At the HSE06+D3 level, P (elemental phosphorus) [No. 166] (at 2 GPa) shows a lowest optical-branch frequency at the BZ center (negative for an imaginary mode) of 41.49 cm⁻¹.

According to MACE-MPA-0 (machine-learned potential), NbAu3 [P4/nmm] has a lowest optical-branch frequency at the BZ center (negative for an imaginary mode) of 41.40 cm⁻¹.

According to PET-OMAD-S (machine-learned potential), NaIn₃P₂S₂ [No. 115] has a lowest optical-branch frequency at the BZ center (negative for an imaginary mode) of 46.22 cm⁻¹.

According to MACE-MPA-0 (machine-learned potential), CaTi₂Ir₂ [No. 139] has a lowest optical-branch frequency at the BZ center (negative for an imaginary mode) of 91.35 cm⁻¹.

According to PET-MAD-S 1.6 (machine-learned potential), PNO [I212121] (+2% biaxial strain in the (010) plane, other dimensions held) has a lowest optical-branch frequency at the BZ center (negative for an imaginary mode) of 207.1 cm⁻¹.

At the r2SCAN level, BiInS₃ [No. 11] (biaxial ε∥ = +1.6%, (010) plane) shows a lowest optical-branch frequency at the BZ center (negative for an imaginary mode) of 41.24 cm⁻¹, an orientationally averaged electronic relative permittivity εr,∞ of 8.445 and a mean long-wavelength refractive index of 2.906.

At the PBEsol level, C15 Cr₂Zr [No. 227] shows a lowest optical-branch frequency at the BZ center (negative for an imaginary mode) of 189.4 cm⁻¹.

According to PBEsol, α-ThSi2-type LaGe2 [I41/amd] (+0.5% uniaxial strain along [001]) has a lowest optical-branch frequency at the BZ center (negative for an imaginary mode) of 56.10 cm⁻¹.

At the MACE-MPA-0 (machine-learned potential) level, Y₃LuO₆ [No. 156] shows a lowest optical-branch frequency at the BZ center (negative for an imaginary mode) of 69.47 cm⁻¹.

According to SevenNet-l3i5 (machine-learned potential), NbSi2C3 [I-4m2] has a lowest optical-branch frequency at the BZ center (negative for an imaginary mode) of 128.2 cm⁻¹.

According to PBEsol, ordered BeZnSe₀.₅S₁.₅ [No. 5] has a lowest optical-branch frequency at the BZ center (negative for an imaginary mode) of 103.8 cm⁻¹, an orientationally averaged electronic relative permittivity εr,∞ of 6.031 and a mean long-wavelength refractive index of 2.456.

At the HISS level, orthorhombic tungsten monoboride (uniaxially strained by -2.4% along [010]) shows a lowest optical-branch frequency at the BZ center (negative for an imaginary mode) of 173.1 cm⁻¹.

According to PET-OMat-S (machine-learned potential), Li₂CuBi [No. 216] has a lowest optical-branch frequency at the BZ center (negative for an imaginary mode) of 104.0 cm⁻¹.

According to HSE06, open-framework elemental silicon (Si24) (biaxial ε∥ = -0.5%, (010) plane) has a lowest optical-branch frequency at the BZ center (negative for an imaginary mode) of 59.76 cm⁻¹.

At the LDA level, gamma-iron disilicide (+3.6% (001) biaxial strain, out-of-plane dimension fixed) (remark: doubtful: differences from other cells or methods may come from unequal k-meshes, smearings or other settings) shows a lowest optical-branch frequency at the BZ center (negative for an imaginary mode) of 266.2 cm⁻¹.

At the r2SCAN+D3(BJ) level, AgNCO [No. 63] (biaxial ε∥ = +0.8%, (010) plane) shows a lowest optical-branch frequency at the BZ center (negative for an imaginary mode) of 22.94 cm⁻¹.

At the GFN1-xTB (tight binding) level, Pt8Ag [I4/mmm] (on the lattice of Pt8Cu) shows a lowest optical-branch frequency at the BZ center (negative for an imaginary mode) of 78.71 cm⁻¹.

According to r2SCAN, Si₂Ge₃C [No. 44] (biaxial ε∥ = +0.5%, (001) plane) has a lowest optical-branch frequency at the BZ center (negative for an imaginary mode) of 107.3 cm⁻¹.

At the r2SCAN level, L10 CoPt shows a lowest optical-branch frequency at the BZ center (negative for an imaginary mode) of 155.3 cm⁻¹.

At the PBEsol level, K3ClBr2 [P-3m1] (at 0.5 GPa) shows a lowest optical-branch frequency at the BZ center (negative for an imaginary mode) of 60.18 cm⁻¹, an orientationally averaged electronic relative permittivity εr,∞ of 2.581, a mean long-wavelength refractive index of 1.607 and a birefringence (ne − no) of -0.003.

According to r2SCAN, W₃Cr₅ [No. 123] has a lowest optical-branch frequency at the BZ center (negative for an imaginary mode) of 74.43 cm⁻¹.

According to HSE06, chalcopyrite ZnSnP2 [I-42d] (+0.8% uniaxial strain along [001]) has a lowest optical-branch frequency at the BZ center (negative for an imaginary mode) of 86.74 cm⁻¹.

According to r2SCAN, PbSnS₂ [No. 166] (biaxial ε∥ = +1.5%, (0001) plane) has a lowest optical-branch frequency at the BZ center (negative for an imaginary mode) of -72.95 cm⁻¹.

At the SOGGA level, ordered HgS₀.₂Se₀.₂Te₀.₆ [No. 160] shows a lowest optical-branch frequency at the BZ center (negative for an imaginary mode) of 14.94 cm⁻¹.

At the PBEsol level, Sc₂CaSnO₆ [No. 146] shows a lowest optical-branch frequency at the BZ center (negative for an imaginary mode) of 168.1 cm⁻¹, an orientationally averaged electronic relative permittivity εr,∞ of 4.436, a mean long-wavelength refractive index of 2.106 and a birefringence (ne − no) of -0.072.

At the MACE-MPA-0 (machine-learned potential) level, BaSrAuP [No. 216] shows a lowest optical-branch frequency at the BZ center (negative for an imaginary mode) of 67.99 cm⁻¹.

At the r2SCAN level, TaMo₄ [No. 87] (biaxial ε∥ = +2.4%, (001) plane) shows a lowest optical-branch frequency at the BZ center (negative for an imaginary mode) of 145.2 cm⁻¹.

At the PBEsol level, ScBiSe [No. 139] shows a lowest optical-branch frequency at the BZ center (negative for an imaginary mode) of -33.24 cm⁻¹.

At the BLYP level, PtF3 [R-3c] shows a lowest optical-branch frequency at the BZ center (negative for an imaginary mode) of 109.3 cm⁻¹.

According to r2SCAN, ordered AlP₀.₅As₀.₂₅Sb₀.₂₅ [No. 121] has a lowest optical-branch frequency at the BZ center (negative for an imaginary mode) of 114.2 cm⁻¹, an average κL at 300 K of 39.40 W m⁻¹ K⁻¹, a κ_lat ⊥ c at 300 K of 42.71 W m⁻¹ K⁻¹, a κL along the c axis at 300 K of 32.78 W m⁻¹ K⁻¹ and an isotopically pure lattice thermal conductivity κ_pure at 300 K, averaged over x, y and z of 40.21 W m⁻¹ K⁻¹.

At the r2SCAN level, RbLi₂InBr₅Cl [No. 1] (at 4 GPa) shows a lowest optical-branch frequency at the BZ center (negative for an imaginary mode) of 44.67 cm⁻¹, an orientationally averaged electronic relative permittivity εr,∞ of 3.151 and a mean long-wavelength refractive index of 1.775.

According to PET-OMAD-S (machine-learned potential), Cd3HgSeTe3 [R3m] has a lowest optical-branch frequency at the BZ center (negative for an imaginary mode) of 19.35 cm⁻¹, an average κL at 300 K of 1.140 W m⁻¹ K⁻¹, a κ_lat ⊥ c at 300 K of 1.327 W m⁻¹ K⁻¹, a κL along the c axis at 300 K of 0.766 W m⁻¹ K⁻¹ and an isotopically pure lattice thermal conductivity κ_pure at 300 K, averaged over x, y and z of 1.147 W m⁻¹ K⁻¹.